Calculated properties

* tetragonal W2SO5 [P4mm]: hybrid DFT (HSE06) (remark: doubtful: the cell and its end members may not have kept one structure) WO3–WS3 mixing energy (P4/nmm endmembers as reference) 6.320 meV/atom
* monoclinic W2S3O3 [C2/m]: HSEsol (remark: doubtful: the cell and its end members may not have kept one structure) WO3–WS3 mixing energy (P4/nmm endmembers as reference) 39.30 meV/atom